AlSr (Cmcm), neutral V_Al (4-fold site), 32-atom host supercell, Al-rich regime by r2SCAN+D3(BJ)-ATM => formation energy 1.18 eV
Au2GaSn2 (Cmc21), (010) surface, 13.0 Å film by HSE06 => density of states within about 0.2 eV of the Fermi level 0.259 states/eV per atom
Nb₂TiSb (P4₂/mmc) by r2SCAN => lattice constant a 5.256 Å, lattice constant c 5.262 Å
Zn₅LiCu₈ (C2/m) by r2SCAN => density 8.181 g/cm³, mean distance to the nearest neighbour 2.558 Å, lattice constant a 4.424 Å, lattice constant b 18.29 Å, lattice constant c 4.420 Å, β of the conventional cell 107.0 °
IrSbS (Pca2₁), (010) slab, slab thickness = 6.0 Å by r2SCAN => surface energy 1.50 J/m²
Ir₃RuSc₄ (I4/mmm), neutral V_Ru, 32-site supercell by HSE06 => density of states within about 0.4 eV of the Fermi level 0.239 states/eV per atom
Y₅SbBi₄ (Immm) by LDA => density of states within about 0.2 eV of the Fermi level 0.151 states/eV per atom
rutile CrO2 (P42/mnm), (100) surface, 6.6 Å film by vdW-DF-cx => net magnetic moment 0.67 μB per atom
Sc4NS (C2/m), (010) surface, 5.0 Å film by BEEF-vdW => density of states within about 0.2 eV of the Fermi level 1.282 states/eV per atom
CuPd₁₄Pt (Amm2) by r2SCAN => lattice constant a 9.037 Å, lattice constant b 5.518 Å, lattice constant c 9.482 Å
PtSnS₃Se (Cm), nanosheet, 1 monolayer by HSE06+D3(BJ) => computed band gap 2.24 eV
ZnBr2 (I-42d), Ga substituting for Zn, 1 in 10 by r2SCAN => net spin moment of the cell 1 μB, largest spin moment on one atom 0.333 μB